DFT results

Calculations on the aqueous conversion of [Mn(NH3)(OH)(H2O)4]⁺ (octahedral, sextet) to [Mn(NH3)(OH)(H2O)3]⁺ (trigonal bipyramidal, sextet) (balanced by liquid water) with PBE0-D3(BJ)/SMD//B3LYP-D4 with no outer waters (remark: not checked against measurements) yield a standard ΔG at 25 °C of -2.0 kJ mol⁻¹. With rev-vdW-DF2, we obtain for an ordered monolayer of the sulfonic acid C4H10O3S (R-SO3H → RSO3* + ½ H2, R = butyl) on clean Co(0001) single-crystal surface (3.17 molecules per nm², 1 per cell) a total number of gauche linkages in the tails of 0 per cell, an average number of bonds between adsorbate and surface, N_b of 3 per molecule and an average adsorbate–substrate bond length d(O–Co) of 2.11 Å. With HSE06 on r2SCAN geometries, we obtain for heavily hydrogen-doped In2O3 (Ia-3) with 4.17% oxygen-site substitution (1.9×10²¹ cm⁻³) (periodic array of neutral dopants, at the undoped r2SCAN lattice, no spin-orbit coupling) (remark: not checked against measurements) a VBM shift upon doping, with host-core alignment of -0.046 eV, a retained spectral weight at the valence band maximum (VBM) of 94 %, a H contribution to the valence band maximum of 1.0 %, a ΔE_C on doping (host-core aligned) of 0.274 eV, a spectral weight retained by the conduction band edge of 87 % and a H character at the bottom of the conduction band of 5.1 %. Calculations on splitting of CH3N(CH)CHCHNCH3* into CH3NCHCH* + CH3NCH* on the mixed cobalt/silicon-terminated CoSi(100) surface with RPBE//rev-vdW-DF2 yield a barrier height from the adsorbed reactant to the transition state of 1.45 eV. With HSE06-D3(BJ)//r2SCAN+rVV10, we obtain for the reaction O-WCl4* + SiH4 → O-WHCl3* + SiH3Cl (ligand swap with a co-reactant; following O-H* + WCl5 → O-WCl4* + HCl; the grafted W is bonded to one O and one OH of the surface) on hydroxylated (101) surface of α-cristobalite SiO2, 4.9 OH nm⁻², all single silanols (1.63 nm² cell) (remark: not checked against measurements) a precursor-state adsorption energy before reaction (negative = bound) of -0.37 eV, a reaction energy from separated reactants to separated products of 0.08 eV, an energy of the separated products relative to the separated reactants, at the best site found of 0.15 eV, a reaction energy to the adsorbed product state, referenced to the separated reactants, before desorption of -0.33 eV and a desorption energy of the gas-phase product of 0.41 eV. With ωB97M-V/C-PCM//B3LYP-D4 with no outer waters, we obtain for the ligand substitution [In(H2O)6]³⁺ + S2O3²⁻ → [In(S2O3)(H2O)5]⁺ + H2O in water (ligand, in any protonation state: thiosulfate) (remark: the same calculation in ωB97M-V/SMD missed its lab check) a log10 of the association constant at 25 °C of 26.5. With ωB97M-V//ωB97X-D3(BJ), we obtain for the gas-phase ion-pair formation e⁻ + YCl3(NCMe) → YCl3⁻ + MeCN⁺ + e⁻ (NCMe: acetonitrile) (remark: not checked against measurements) a thermodynamic threshold energy at 0 K of 11.75 eV. Calculations on a surface Ga atom (bonded to 4 O, and to S of the adsorbate; 1.9 Å below the adsorbate-free surface's top heavy atom) beside the adsorbed product of the step OH* + EtSH → SEt* + H2O on hydroxylated β-Ga2O3(010) surface with 5.8 terminal and 5.8 bridging OH groups per nm² (coverage 0.73 per nm²) with HSE06 ΔSCF on r2SCAN+rVV10 geometries (remark: its lab check passed, but had no case like this; the product may have lower forms) yield a Ga 2p3/2 relative binding energy (substrate line set to zero) of -0.01 eV. With r2SCAN+rVV10//rev-vdW-DF2, we obtain for the reaction Rh(CH2CHCHCH2)(Cp)* + H* → Rh(CH2CHCHCH2)* + CpH* on Rh(211) (remark: this method puts whole depositions too far uphill; the slab's lower magnetic state isn't used) a ΔE_rxn (species adsorbed separately) of -0.81 eV. With DFT (r2SCAN), we obtain for Zn/Zr co-substituted wurtzite AlN with cation-site fractions of 12.5% Zn and 12.5% Zr (stress-free, one quasi-random Al36Zn6Zr6N48 cell) (remark: not checked against measurements) a cell length a of 3.202 Å and a unit-cell parameter c of 5.032 Å. With HSE06 ΔSCF on r2SCAN+rVV10 geometries, we obtain for an F atom (bonded to C; one of 12 alike) of gaseous bis(hexafluoroacetylacetonato)palladium (Pd(hfac)2) (isolated molecule) (remark: its lab check passed, but lacked some of these elements) an E_B(F 1s) (E_vac = 0, calibrated to one experimental line) of 694.32 eV and a F 1s binding energy shift relative to F bonded to H in gas-phase HF of 0.01 eV. Calculations on a boron–vacancy defect pair (B_Si–V_Si) in diamond cubic elemental silicon (charge 0, spin 1/2, about Cs symmetry, nucleus: Si with 4 Si at 2.36 Å, 3.81 Å from the atom with the most spin) with r2SCAN on HSE06 geometries yield a N↑ − N↓ in the atom's Voronoi cell of 0.035 electrons. With DFT (r2SCAN), we obtain for wurtzite AlN:In with 16.7% cation substitution and In columns running along the c axis (stress-free, Al40In8N48 cell, lowest unconstrained path found for polarization reversal in 48 formula units) (remark: not checked against measurements) a ΔE_sw (switching barrier) of 95.5 meV per formula unit. Calculations on a C atom (in C2H5Ga; bonded to 2 H, C and Ga) of reacted GaEt3 (split into C2H5Ga (on Ru) and 2 × C2H5 (on Ru)) on uncovered (0001) face of ruthenium (coverage 0.99 per nm²) with r2SCAN ΔSCF on r2SCAN+rVV10 geometries (remark: not checked against measurements; other products may be lower) yield a core-level C 1s binding-energy shift (relative to C bonded to 2 H, C and Ga in gaseous GaEt3, after adding the adsorbate-free surface's work function) of -0.67 eV, an initial-state part of the C 1s shift (relative to C bonded to 2 H, C and Ga in gaseous GaEt3, after adding the adsorbate-free surface's work function) of 1.42 eV and a final-state (screening) part of the C 1s shift (relative to C bonded to 2 H, C and Ga in gaseous GaEt3, after adding the adsorbate-free surface's work function) of -2.09 eV. Calculations on a Ga atom (bonded to 6 O; to 5 O without the defect; 2.41 Å from the defect) at interstitial H (charge -1; as a hydroxyl; nearest metals Ga at 2.4 Å, Ga at 2.5 Å, Zn at 2.5 Å, Ga at 2.6 Å and In at 2.7 Å) in InGaZnO4 (amorphous, quench rate = 3 K/ps) with LAK on r2SCAN geometries (remark: such values missed their lab check; a learned potential made the glass; metals trap two of the electrons, and in HSE06 such forms are almost never as stable as charge +1; includes a lasting rearrangement of the glass) yield a ⁷¹Ga quadrupole coupling constant (C_Q) of 17.1 MHz. Calculations on the reaction O-H* + HfCp2Cl2 → O-Hf(C5H5)2Cl* + HCl (HfCp2Cl2 = dichlorobis(cyclopentadienyl)hafnium) on native oxide of molybdenum, modeled as amorphous MoO3 with 4.1 OH per nm² (1.46 nm² cell) with HSE06-D3(BJ)//r2SCAN+rVV10 (remark: r2SCAN+rVV10 missed its lab check on barriers; from a constrained structure, not a true saddle; one patch of a glass that a learned potential made) yield an activation energy E_a referenced to the adsorbed state of -0.02 eV and an E_TS relative to the separated reactants of -0.76 eV. With transition-state theory on optB88-vdW//r2SCAN+rVV10, we obtain for (cyclopentadienyl)tris(dimethylamido)hafnium adsorbed on a full inhibitor layer of butanoic acid (bound by nPrCOOH → C4H7O* + O* + ½ H2; 4.0 per nm²) on clean (110) facet of W (1.48 nm² cell, gas at 10 Pa) (remark: not checked against measurements; with estimated vibrations) a log10 of the fractional coverage of physisorbed or chemisorbed intact molecules in equilibrium with the gas at 250 °C, not counting reactions of -3.3. With r2SCAN+rVV10, we obtain for one Ir atom on free-standing graphene with a single C vacancy, at 2% biaxial tension (at the transition state for passing through) (remark: the saddle is unconfirmed) an atom–sheet distance, measured from the sheet's mid-plane of 0.00 Å, an electrons lost by Ir according to Bader charge analysis of 0.39 e, a Hirshfeld spin population of Ir, N↑ − N↓ of 0.00 Bohr magnetons, a total magnetisation of 0 Bohr magnetons, a shortest iridium–carbon distance of 1.77 Å and an E_def of the sheet of 1.33 eV. With DFT (r2SCAN), we obtain for gold in an interstitial position in beta-trisilicon tetranitride (in its lowest form at each charge) (remark: not checked against measurements) an Ω_rel for q = +1 with E_F at the valence-band maximum of 4.9 Å^3, a ΔV_rel (q = +1, E_F = E_C) of 7.2 Å^3, a strain derivative of the defect formation energy, dE_f/dε, for biaxial tension in the (001) plane, q = +1, E_F at the VBM of -174 meV/% and a dE_f/dε (uniaxial stress ∥ [100], tensile ε > 0, q = +1, E_F = E_VBM) of -50 meV/%. With optB86b-vdW, we obtain for the AbBcA BaCcB → AbBcA CbAaC sliding pathway of bilayer α-In2Se3 with its four-coordinate sides on the outside (under a vertical pressure of 0.5 GPa, sites lettered from the bottom, anions in capitals) (remark: not checked against measurements; a layer's own planes slip at some shifts, so it may keep its form only by symmetry) an in-plane lattice parameter a constrained to the monolayer value of 4.047 Å, a change in the potential step ΔV = V(vacuum above) − V(vacuum below) of -72.1 mV and a switchable 2D polarisation (half the magnitude of the change in vertical dipole per unit area) of 0.319 pC/m. Calculations on anatase TiO2 co-doped with 1 Sc and 1 Ta on Ti sites per 16 formula units (lowest arrangement found, stress-free, space group Pmm2, the ideal anatase cell's axes a ≤ b) with DFT (PBEsol) (remark: not checked against measurements; includes local shifts around the defects) yield an average polar shift of Ti in the a direction of 0.000 Å, a mean Ti polar displacement along the b axis of 0.000 Å, an average Ti polar off-centering along c of 0.001 Å and a polarization P from ionic displacements and formal charges of 0.3 μC cm⁻². Calculations on one V atom on suspended single-layer 1H-MoSe2 with two vertically aligned Se vacancies, one per face (where it lands) with r2SCAN+rVV10 (remark: this method missed its lab check) yield an atom–sheet distance, measured from the sheet's mid-plane of 1.78 Å. With B3LYP-D4/C-PCM, we obtain for the intermediate formed during Si–O scission of Si(OH)3-OSiH3 (SiO2 model cluster) by OH⁻ in water (4 further explicit waters, etchant at 1 mol/L, associative path; at this point: adduct) a d(Si–O) for the bond to the leaving group of 1.793 Å. With LAK + Landauer transport, we obtain for the asymmetric 54.0° grain boundary (-2 -11 8)/(-4 -1 2) (Σ63) in bcc Mo (remark: the same calculation in r2SCAN missed its lab check) a RA product of 0.867 fΩ m², a mean electron reflectance with the (-2 -11 8) grain as the incident side of 49.5 %, a mean electron reflectance with the (-4 -1 2) grain as the incident side of 50.4 % and a Landauer G/A of 0.5760 ×10¹⁵ S/m². Calculations on one Ir atom on free-standing monolayer 1T-HfS2 with one S vacancy in the upper face (where it lands from below) with r2SCAN+rVV10 yield an electrons lost by Ir according to Bader charge analysis of -0.59 e, a shortest iridium–sulfur distance of 2.31 Å and a shortest iridium–hafnium distance of 2.64 Å. With r2SCAN+rVV10//rev-vdW-DF2, we obtain for SiH4 adsorbed on the NiSi (010) facet terminated by nickel and silicon (b axis shortest, c axis longest) (remark: the same calculation in rev-vdW-DF2 missed its lab check; some starts fell apart, so it may be short-lived) an adsorption energy E_ads (negative = bound) of -0.99 eV. With B2GP-PLYP-D3(BJ)//ωB97X-D3(BJ), we obtain for the gas-phase dissociative electron attachment e⁻ + AlMe2(OAc) → AlMe(OAc)⁻ + CH3 (remark: not checked against measurements) a thermodynamic threshold energy at 0 K of 2.82 eV. With LAK ΔSCF on r2SCAN geometries, we obtain for an O atom (neighbours Ga at 1.93 Å (which has 4 O), Ga at 1.97 Å (4 O), Zn at 2.05 Å (4 O), Ga at 2.08 Å (4 O); 2.69 Å from the defect) at an O vacancy (charge +2; the missing O was bonded to 2 Ga and 2 Zn; nearest metals Ga at 2.1 Å, Zn at 2.4 Å, Zn at 2.8 Å, Ga at 3.0 Å and Zn at 3.4 Å) in amorphous Ga-Zn-O with Ga:Zn = 1:2 (remark: not checked against measurements; a learned potential made the glass; includes a lasting rearrangement of the glass; without the cell's charged background, about 0.2 eV higher per unit of positive charge) an O 1s chemical shift in binding energy, referenced to the average of all O sites in the defect-free film of 1.28 eV. With DFT (r2SCAN), we obtain for polar orthorhombic (Pca21) Hf0.5Zr0.5O2 with Sn on 12.5% of the cation sites (stress-free, one quasi-random Hf14Zr14Sn4O64 cell) (remark: not checked against measurements) an orientationally averaged ε_∞ of 4.82. Calculations on the reaction Ir(CH3CH(CH2)CH3)F5* → Ir(CH3C(CH2)CH3)F5* + H* on Al/Ir-terminated IrAl(110) with harmonic transition-state theory on optB88-vdW//rev-vdW-DF2 (remark: the same calculation in rev-vdW-DF2 missed its lab check on barriers) yield a log10 of the reverse rate constant in s⁻¹ at 300 °C, per site at unit coverages of 5.8. Calculations on the reaction Ge-H* + PH3 → Ge-PH2* + H2 on Ge(100)-2×1:H, with a single H on every dimer atom (1.28 nm² cell, gas at 10 Pa) with transition-state theory on ωB97M-V//r2SCAN+rVV10 (remark: r2SCAN+rVV10 missed its lab check on sticking probabilities; with estimated vibrations) yield a log10(net TOF / s⁻¹) at 150 °C, without competing reactions of -25.5, a log10(net TOF / s⁻¹) at 250 °C, without competing reactions of -20.3, a log10(net TOF / s⁻¹) at 350 °C, without competing reactions of -16.8 and a log10(net TOF / s⁻¹) at 450 °C, without competing reactions of -14.2. With harmonic transition-state theory on RPBE//rev-vdW-DF2, we obtain for splitting of chemisorbed MoO2Br2 into adsorbed MoO2Br and a bromine adatom on Si-terminated Mo3Si(110) (remark: it probably has a faster way to split) a log10 of the forward rate coefficient in s⁻¹ at 200 °C of 10.5, a log10 of the forward rate coefficient in s⁻¹ at 300 °C of 10.9, a log10 of the forward rate coefficient in s⁻¹ at 400 °C of 11.3, a log10 of the reverse rate constant in s⁻¹ at 300 °C, per site at unit coverages of 7.9 and a log10 of the reactive uptake coefficient per gas-surface collision at T = 300 °C of 0.0.